First-principles data

- 1H-AlCaSi, (11-20) face, 16.8 Å thin film: DFT (PBE) density of states within about 0.2 eV of the Fermi level 0.382 states/eV per atom
- awaruite (FeNi3), (111) face, 4.0 Å thin film: DFT (PBE) density of states within about 0.2 eV of the Fermi level 1.083 states/eV per atom, largest spin moment on one atom 2.860 μB
- orthorhombic BN [Fmm2], 2D sheet, layer count 5: HSE06@PBE electron affinity 1.06 eV [observed: BN (cubic, F-43m): electron affinity -0.3 eV]
- MnP-type NiGe, (001) face, 8.6 Å thin film: DFT (PBEsol) work function 4.56 eV
- trigonal SrSi2 [P-3m1]: DFT (PBEsol) density of states within about 0.2 eV of the Fermi level 0.232 states/eV per atom, mean Fermi velocity 6.231 10⁵ m/s, shear modulus (Hill average) 35.05 GPa, Young's modulus (Hill average) 87.83 GPa, elastic constant C11 130.8 GPa, elastic constant C12 50.13 GPa
- tetragonal AuPd [P4/nmm], (110) face, 6.1 Å thin film: r2SCAN meta-GGA calculated band gap 0.00 eV
- SnNbS4 [P3m1], Al substituting for Nb, 1 in 4: rev-vdW-DF2 substitution energy 0.53 eV
- orthorhombic Ge2SiC [Pmn2_1]: r2SCAN meta-GGA density of states within about 0.4 eV of the Fermi level 0.234 states/eV per atom